Calculated properties

formula, space group, case, functional, remark, result
the reaction MoOBr3* → MoBr3* + O* on Si-terminated tetragonal MoSi2(112), -, -, RPBE//rev-vdW-DF2, this method puts whole depositions too far uphill, "energy change of the surface reaction, each species adsorbed on its own -0.91 eV"
ferroelectric orthorhombic ZrO2, -, Li_{i}, hybrid DFT (HSE06), this charge state isn't settled, "d_min(Li–O), q = -1 1.82 Å"
unsupported (11-20) nanosheet of 10 cation layers taken from the wurtzite polymorph of GaN (P6_3mc), -, surface loading of 4 H2O for every 29 Å² of each face, r²SCAN+rVV10, not checked against measurements, "polar displacement at the film centre normalised to bulk, projected on the bulk polarisation direction 100 %; magnitude of the cation off-centring relative to the anions, parallel to the surface, at the centre of the film 0.641 Å; out-of-plane polar displacement of cations relative to anions at the film centre (magnitude) 0.000 Å"
LaCoAl4, Pmma, "r2SCAN structure, axes b < c < a", hybrid DFT (HSE06), -, G/A (ballistic) across (001) 0.102 ×10¹⁵ S/m²; G/A (ballistic) across (100) 0.0934 ×10¹⁵ S/m²; G/A (ballistic) across (010) 0.0751 ×10¹⁵ S/m²; G/A (ballistic) across (110) 0.0838 ×10¹⁵ S/m²; G/A (ballistic) across (101) 0.104 ×10¹⁵ S/m²; G/A (ballistic) across (011) 0.0884 ×10¹⁵ S/m²
gas-phase dissociation ZrMeF2 → ZrF2 + CH3, -, -, r²SCAN-D4//ωB97X-D3(BJ), not checked against measurements; a ground state's spin is unsure, bond dissociation energy at 0 K 3.03 eV
clean Ru(0001) surface, -, "band of the skeletal bend at C bonded to two C and N (mixed with the skeletal bend at CH bonded to two C and Ru; the 3rd highest in wavenumber of 3 such; one mode per cell) at the reacting site after the step aniline → NHPh* + H* (aniline dissociates at a bond to H), 1.0 nm² per periodic cell", DFT (PBEsol), such values missed their lab check in r2SCAN+rVV10; the product may have lower forms, harmonic vibrational frequency 389 cm⁻¹
amorphous In-Ga-Zn oxide (In:Ga:Zn = 1:1:4), -, "O atom (bonded to 1 Ga and 2 Zn; 3.79 Å from the defect) at interstitial H (charge -1; as a hydroxyl; nearest metals Zn at 2.4 Å, Zn at 2.5 Å, Ga at 2.5 Å, Ga at 2.8 Å and In at 3.2 Å)", LAK on r²SCAN geometries, "such values missed their lab check; a learned potential made the glass; it may ionize in a larger cell; metals trap two of the electrons, and in HSE06 such forms are almost never as stable as charge +1; includes a lasting rearrangement of the glass", oxygen-17 quadrupolar coupling C_Q -3.75 MHz
wurtzite GaN with Ti on 18.8% of the cation sites and compensating vacancies on 6.25% of the cation sites, -, "stress-free, one quasi-random Ga36Ti9N48 cell, single domain", hybrid DFT (HSE06), not checked against measurements, "piezoelectric tensor component e33 1.02 C m⁻²; piezoelectric tensor component e31 -0.28 C m⁻²; piezoelectric tensor component e15 -0.15 C m⁻²; e31,f -0.61 C m⁻²"
"reaction in water in which H2O2, acting with the F⁻ anion, oxidizes the Si–Ge bond of Si(GeH3)(OH)2-GeH3 (a molecular model of SiGe)", -, "extra explicit H2O: 3, etchant: 1 M and preassociated, oxidation: multistep", ωB97M-V/C-PCM//B3LYP-D4, this method missed its lab check; the vibrations don't confirm a saddle, "ΔG of TS2 vs. separated reactants (Si–Ge cleavage, 25 °C) 13.9 kJ mol⁻¹"
amorphous 5:1:6 indium-gallium-zinc oxide, -, "O atom (bonded to 2 Ga and 1 Zn; 3.35 Å from the defect) at an O vacancy (charge 0; the missing O was bonded to 2 In, 1 Ga and 1 Zn; nearest metals Ga at 1.6 Å, In at 1.8 Å, Zn at 2.3 Å, In at 2.7 Å and In at 3.5 Å)", DFT (r2SCAN), not checked against measurements; a learned potential made the glass; with the core hole its sign may differ, initial-state O 1s core-level binding energy shift relative to the O average in the defect-free film -0.21 eV; change in the atom's initial-state O 1s binding energy on introducing the defect -0.21 eV
Sc3P, Pnma, -, optB88-vdW//rev-vdW-DF2, not checked against measurements, "heat of formation at 298 K from solid scandium and black phosphorus, with harmonic phonons -0.851 eV per atom"
the Σ15 (5-12)[11-2] symmetric tilt grain boundary in fcc Ag, -, -, DFT (r2SCAN), not checked against measurements, work of separation relative to the crystal's relaxed free surfaces 1.66 J/m^2; ideal work of cleavage of the bulk crystal on the GB planes 2.20 J/m^2
the gas-phase protolysis SnCl4 + N2H4 → Sn(NH2NH)Cl3 + HCl, -, -, ωB97M-V//ωB97X-D3(BJ), this method missed its lab check on activation energies; the saddle lies below the separated products, "enthalpy of activation at 298 K (singlet pathway, from separated reactants) 52.9 kJ mol⁻¹"
"the aqueous conversion of [FeF3(H2O)2]⁻ (trigonal bipyramidal, quintet) to [FeF3(H2O)3]⁻ (octahedral, quintet)", -, balanced by liquid water, LC-ωPBE-D3(BJ)/SMD//B3LYP-D4 with no outer waters, not checked against measurements, change in standard Gibbs free energy at 25 °C 25.8 kJ mol⁻¹
wurtzite Al0.67Sc0.33N with 4.17% Mg on the cation sublattice and 4.17% O on the anion sublattice, -, "unstressed, disorder represented by a single Al30Sc16Mg2N46O2 quasirandom cell", r²SCAN+rVV10, this method missed its lab check, squared thickness-mode coupling factor k_t² 26.5 %
interstitial chromium within the layer of free-standing single-layer 2H-WSe2, -, -, hybrid DFT (HSE06), the same atoms are lower as another defect; not checked against measurements, binding energy of the free neutral atom to the sheet (positive if bound) -1.69 eV
half-Heusler SnCuMg, -, -, TASK, not checked against measurements, "total Fermi surface area, summed over both spins 28.5 Å⁻²; ⟨vF⟩ 11.5 ×10⁵ m/s; DOS at EF 0.315 states/(eV atom)"
gaseous ZrMeCl2, -, name: dichloro(methyl)zirconium, binary-encounter-Bethe (BEB) theory on Hartree-Fock orbitals with an ωB97M-V threshold, not checked against measurements; Hartree-Fock's electronic state may differ from DFT's, maximum of the total ionization cross section σ_ion(E) for electron collisions 13.6 Å²; energy of the electron-impact ionisation cross-section maximum 70 eV
N on O's site in amorphous In-Ga oxide (In:Ga = 1:5), -, "charge 0, with N bonded to Ga at 1.87 Å, Ga at 1.89 Å, In at 2.16 Å", DFT (r2SCAN), a learned potential made the glass, Bader charge of that N -1.14 e
gas-phase reaction WF5(OMe) → WF5 + OMe, -, -, a collision-limit estimate on ωB97M(2)//PBE0-D3(BJ), not checked against measurements, "log10(k∞,max/s⁻¹) at 200 °C -22.8; log10(k∞,max/s⁻¹) at 300 °C -15.4; log10(k∞,max/s⁻¹) at 400 °C -10.3"
amorphous Si3N4 with 4.3 NH2 and 4.3 NH per nm², -, "reaction [CH3O3S]* + Hf(NMe2)4 → NMe2* + [CH3O3S]Hf(NMe2)3 (Hf(NMe2)4 = tetrakis(dimethylamido)hafnium) at a full inhibitor layer of methanesulfonic acid (bound by MeSO3H + NH2* → CH3SO3* + NH3; 3.4 per nm²), less one molecule per cell,, 1.16 nm² cell, gas at 10 Pa", transition-state theory on rev-vdW-DF2//r²SCAN+rVV10, not checked against measurements; an unconfirmed saddle; its edge-sharing tetrahedra may be unusually reactive; one patch of a glass that a learned potential made; the separated products may be too high; the slab has a lower form; with estimated vibrations, "base-10 logarithm of the per-site net rate in s⁻¹ at 150 °C, assuming no competing reactions -20.4; base-10 logarithm of the per-site net rate in s⁻¹ at 250 °C, assuming no competing reactions -18.0; base-10 logarithm of the per-site net rate in s⁻¹ at 350 °C, assuming no competing reactions -16.3"
Mg-Hf co-doped wurtzite AlN with 16.7% Mg and 16.7% Hf on the cation sites, -, "(0001) film, biaxial strain ε = +2%, one quasi-random cation arrangement in an Al32Mg8Hf8N48 cell", DFT-LDA, the same calculation in r2SCAN+rVV10 missed its lab check, electronic dielectric constant in the basal plane 5.17; high-frequency dielectric constant parallel to the c axis 5.51
anatase TiO2 with 1 Te for Ti in 16 formula units, -, "stress-free, space group C2", r²SCAN+rVV10, not checked against measurements, average bond length dav of Ti 1.949 Å; effective coordination number (ECN) of titanium 5.9; average bond length dav of Te 2.066 Å; effective coordination number (ECN) of tellurium 5.8
interstitial F in amorphous In-Ga-Zn-O with an In:Ga:Zn atomic ratio of 2:1:3, -, "site occupied as fluoride at defect charge -1, F shared by two Zn cations 2.00 and 2.23 Å away, electron chemical potential at the CBM, ½F2 reference state", HISS, a learned potential made the glass; not checked against measurements; one site in one model, energy of formation for charge state -1 -3.58 eV